[DFT-r2SCAN] silicon (Si) (Fd-3m, no. 227), substitutional Sn on the Si site at the 90° Shockley partial dislocation, Burgers vector 1/6⟨112⟩, line along ⟨110⟩, glide plane (111), core structure: glide set, with the double-period reconstruction, one defect per 15.4 Å of line (remark: this method missed its lab check): binding energy to the dislocation (positive = attractive) at a Fermi level 0.07 eV above the VBM = 0.50 eV, binding energy to the dislocation (positive = attractive) at a Fermi level 0.59 eV above the VBM = 0.50 eV
[DFT-PBEsol] molybdenum (Mo) (Im-3m, no. 229), Mo on an interstitial site at the 1/2⟨111⟩ dislocation of screw character, b = 1/2⟨111⟩, line direction ⟨111⟩, defect spacing of 8.1 Å along the line (remark: the same calculation in r2SCAN missed its lab check in other metals; may not be converged with the cell's size): defect–dislocation binding energy, positive for attraction = 2.67 eV
[r²SCAN on PBEsol geometries] W (Im-3m), Ge on W's site at the 1/2⟨111⟩ 71° mixed dislocation, Burgers vector 1/2⟨111⟩, line along ⟨111⟩, glide plane (110), one defect per 8.2 Å of line (remark: this method missed its lab check): defect–dislocation binding energy, positive for attraction = 1.29 eV
[HSE06 on r²SCAN geometries] SiC (P63mc), interstitial Na at the C core of the basal 90° Shockley partial, 4H polytype, Burgers vector 1/3⟨1-100⟩, line along ⟨11-20⟩, glide plane (0001), core structure: glide set, with the double-period reconstruction, one defect per 12.3 Å of line (remark: the same calculation in r2SCAN missed its lab check in Si): binding energy to the dislocation (positive = attractive) at a Fermi level 0.49 eV above the VBM = 2.01 eV, binding energy to the dislocation (positive = attractive) at a Fermi level 2.91 eV above the VBM = 4.23 eV
[DFT-r2SCAN] gallium arsenide (GaAs) (F-43m, no. 216), substitutional Mn on the Ga site at the Ga-core 90° Shockley partial, Burgers vector 1/6⟨112⟩, line along ⟨110⟩, glide plane (111), core structure: glide set, with the double-period reconstruction, one defect per 16.0 Å of line (remark: this method missed its lab check in Si; includes the potential of a charged line, which depends on the cell): defect–dislocation binding energy at midgap EF, q = +1 at the core and q = -1 in the bulk, positive for attraction = 0.19 eV, binding energy to the dislocation in charge state +1 (positive = attractive) = 1.06 eV, binding energy to the dislocation in charge state -1 (positive = attractive) = 0.16 eV
[RPBE on PBEsol geometries] ruthenium (Ru) (P63/mmc, no. 194), hafnium on the ruthenium site at the prism-plane a-type edge dislocation, b = 1/3⟨11-20⟩, ξ ∥ [0001], gliding on (1-100), periodic images of the defect 8.5 Å apart along the line (remark: the same calculation in r2SCAN missed its lab check in other metals): defect–dislocation binding energy, positive for attraction = 2.04 eV
[DFT-r2SCAN] germanium (Ge) (Fd-3m, no. 227), substitutional Ni on the Ge site at the 30° Shockley partial dislocation, Burgers vector 1/6⟨112⟩, line along ⟨110⟩, glide plane (111), core structure: glide set, with its core atoms paired along the line, one defect per 16.1 Å of line (remark: this method missed its lab check in Si): binding energy to the dislocation (positive = attractive) at a Fermi level 0.09 eV above the VBM = 0.78 eV, binding energy to the dislocation (positive = attractive) at a Fermi level 0.23 eV above the VBM = 0.79 eV
[HSE06 on r²SCAN geometries] gallium nitride (GaN) (P63mc, no. 186), N-site O at a c-type TSD, [0001] Burgers vector, [0001] line, energetically preferred core among those found, defect–defect distance along the line 10.4 Å (remark: the same calculation in r2SCAN missed its lab check in Si): binding energy to the dislocation (positive = attractive) at a Fermi level 1.36 eV above the VBM = 1.22 eV, binding energy to the dislocation (positive = attractive) at a Fermi level 3.07 eV above the VBM = 2.47 eV